First-principles data

* Nb2Ru in I4/mmm: DFT-PBEsol (remark: doubtful) out-of-plane (c-axis) ρλ product 8.979 10⁻¹⁶ Ω m²
* Hf3ZrAl2 in P-3m1: DFT-r2SCAN out-of-plane (c-axis) ρλ product 10.25 10⁻¹⁶ Ω m²
* LaCuAl3 in I4mm, using the LaAuAl3 cell parameters: DFT-PBEsol out-of-plane (c-axis) ρλ product 25.05 10⁻¹⁶ Ω m²
* ordered Si0.5Sn0.5 in P3m1: DFT-PBEsol out-of-plane (c-axis) ρλ product 154.2 10⁻¹⁶ Ω m²
* SrPdGa3 in I4mm: DFT-r2SCAN out-of-plane (c-axis) ρλ product 15.69 10⁻¹⁶ Ω m²
* Zr2WC2 in R3m, using the Ti2WC2 cell parameters: DFT-r2SCAN out-of-plane (c-axis) ρλ product 21.88 10⁻¹⁶ Ω m²
* Au2InSi3 in P-4m2: DFT-PBEsol out-of-plane (c-axis) ρλ product 12.93 10⁻¹⁶ Ω m²
* Au3InAl2 in P4/mmm: DFT-PBEsol out-of-plane (c-axis) ρλ product 7.490 10⁻¹⁶ Ω m²